formula & system & functional & remark & result \\
\hline
Mo4 cluster on Pt(111) & minimum-energy configuration found, non-reacted with the surface & PBEsol & the same calculation in r2SCAN+rVV10 missed its lab check & energy per atom to break the cluster up completely into isolated adatoms on the surface 0.63 eV; dissociation energy for loss of one atom as an isolated adatom 0.82 eV; ΔE per atom relative to bulk metal 1.05 eV; Eb/n relative to isolated gas-phase atoms (positive = bound) 6.07 eV; ΔE of fission into supported clusters of size 2 and 2 1.59 eV \\
gas-phase dissociative ionization e⁻ + Ni(dmap)2 → Ni(dmap)⁺ + dmap + 2 e⁻ & dmap: 1-dimethylamino-2-propoxo & ωB97M-V//ωB97X-D3(BJ) & not checked against measurements & thermochemical threshold Eth(0 K) 10.93 eV \\
amorphous InGaZnO4 of low density (5.24 g/cm³) & O atom (bonded to 2 Ga and 1 Zn; 2.93 Å from the defect) at interstitial H (charge -1; as H on metal; nearest metals Ga at 1.6 Å, Zn at 3.1 Å, Zn at 3.2 Å, Ga at 3.2 Å and Zn at 3.3 Å) & r2SCAN & not checked against measurements; a learned potential made the glass; usually not the lowest form at this charge; without the cell's charged background, about 0.2 eV higher per unit of positive charge; with the core hole its sign may differ & initial-state contribution to the O 1s binding energy shift from the average over O atoms in the defect-free film -0.19 eV; ΔEB(O 1s, initial state) with respect to the same site in the defect-free cell -0.24 eV \\
H-loss channel forming NH2⁻ in DEA to gaseous NH3 & - & ωB97M-V//ωB97X-D3(BJ) & not checked against measurements & thermochemical threshold Eth(0 K) 3.87 eV \\
OH-terminated amorphous Al2O3 (7.2 OH nm⁻²) & reaction [C6H5O]* + MoCl5 → Cl* + [C6H5O]MoCl4 at a full inhibitor layer of phenol (bound by phenol + OH* → C6H5O* + H2O; 3.6 per nm²), at a gas pressure of 10 Pa, in a 1.11 nm² simulation cell & transition-state theory on rev-vdW-DF2//r²SCAN+rVV10 & not checked against measurements; from a constrained structure, not a true saddle; one patch of a glass that a learned potential made; the constraint may raise the top; the products lie above the transition state; the slab has a lower form; with estimated vibrations & kB T² d ln k/dT for the reaction from the adsorbed state at 400 °C 0.96 eV; base-10 logarithm of the unimolecular rate constant from the adsorbed state in s⁻¹ at 400 °C 3.2; log10 of the reaction probability per impingement at T = 400 °C -9.8 \\
amorphous In-Ga-Zn oxide (In:Ga:Zn = 3:2:1) & In atom (bonded to 5 O; 3.88 Å from the defect) at interstitial H (charge -1; as a hydroxyl; nearest metals Ga at 2.3 Å, Zn at 2.5 Å, Ga at 2.6 Å, In at 2.8 Å and In at 2.8 Å) & r2SCAN & such values missed their lab check, which had only other elements; a learned potential made the glass; metals trap two of the electrons, and in HSE06 such forms are almost never as stable as charge +1; includes a lasting rearrangement of the glass & quadrupole coupling constant C_Q of ¹¹⁵In 162 MHz; η (EFG) 0.38 \\
amorphous SiO2 with 4.1 OH per nm² & reaction O-[C8H11O2Si]* + Ru(EtCp)2 → O-Ru(EtCp)* + [C8H11O2Si]EtCp (Ru(EtCp)2 = bis(ethylcyclopentadienyl)ruthenium) at a full inhibitor layer of trimethoxy(phenyl)silane (bound by SiPh(OMe)3 + H* → SiC8H11O2* + CH4O; 2.1 per nm²), less one molecule per cell,, 1.45 nm² cell, gas at 10 Pa & transition-state theory on ωB97M-V//r²SCAN+rVV10 & not checked against measurements; a higher saddle may lie on the way; from a constrained structure, not a true saddle; one patch of a glass that a learned potential made; the reference layer relaxed to a lower form; the slab has a lower form; with estimated vibrations & log10(r_net / s⁻¹) per site at 150 °C, competing reactions neglected -48.4; log10(r_net / s⁻¹) per site at 250 °C, competing reactions neglected -39.5; log10(r_net / s⁻¹) per site at 350 °C, competing reactions neglected -33.3 \\
clean tungsten (110) surface & reaction thiophene → C4H4S* (with its ring open), slab cell with a surface area of 1.13 nm² & optB88-vdW//r²SCAN+rVV10 & not checked against measurements & reaction energy from the separated reactants to the adsorbed products -3.97 eV \\